1. hydroxylated α-cristobalite SiO<sub>2</sub>(101) (single silanols, 4.9 OH/nm²), O atom (in C4H9AlO; bonded to C and Al; accepting an H bond from O) of the adsorbed product of the step O-AlMe(OiPr)* + H → O-Al(OiPr)(CH2)* + H2 (earlier: AlMe2(OiPr) monomer binds at O-H and loses Me as CH4), 0.61 nm⁻² coverage: HSE06 ΔSCF on r2SCAN+rVV10 geometries (remark: its lab check passed, but had no case like this; the product may have lower forms) core-level O 1s binding energy (from the vacuum level of the adsorbate-free surface, calibrated to one measured line) 536.76 eV, core-level O 1s binding-energy shift (relative to the substrate's own line) -1.19 eV